dicobalt boride in I4/mcm, tetragonal by rev-vdW-DF2 → top of the phonon spectrum, neglecting LO/TO splitting 526 1/cm, E_ZPE 0.055 eV atom⁻¹, lattice vibrational entropy at T = 298 K per mol of formula units 64.1 J/(mol K)